First-principles data

Calculations on the CuPt-type In0.5Al0.5P (11-20) surface (4.0 Å slab) with AM05 yield an EA of 3.48 eV. With PET-OMat-S (machine-learned potential), we obtain for a cadmium substitutional on scandium (CdSc) in a sheet of ScBiSb2Se6 (1 out of 4) a ΔE_sub of 3.08 eV.